compound, space group, theory, change of ¹¹³Cd's shielding with volume [ppm per %], maximum ¹¹³Cd CSA span [ppm]
K2SrCdP2, Pmc21, r2SCAN-L, 10.45, 414